First-principles data

amorphous InGaZnO₄ generated with a cooling rate of 3 K/ps, Zn atom (bonded to 4 O and 1 H; to 4 O without the defect; 1.94 Å from the defect) at interstitial H (charge -1; as H on metal; nearest metals In at 1.8 Å, Zn at 1.9 Å, Zn at 2.1 Å, Zn at 2.3 Å and In at 3.2 Å)
functional: LAK on r2SCAN geometries
remark: such values missed their lab check; a learned potential made the glass; usually not the lowest form at this charge; includes a lasting rearrangement of the glass
⁶⁷Zn quadrupole coupling C_Q (eQV_zz/h): 11.0 MHz